compound, symmetry, system, method, remark, e²Qq/h of ¹¹⁵In [MHz], spin density integrated over the atom's Voronoi cell [electrons]
bixbyite In2O3, Ia-3, "Na on In's site, charge -1, spin 1/2, on the In site with 6 O at a mean 2.18 Å, about C1 symmetry, nucleus: In with 6 O at 2.08 to 2.40 Å, 2.4 Å from the atom with the most spin", PBEsol on HSE06 geometries, this charge is never the stable one, 108, -0.002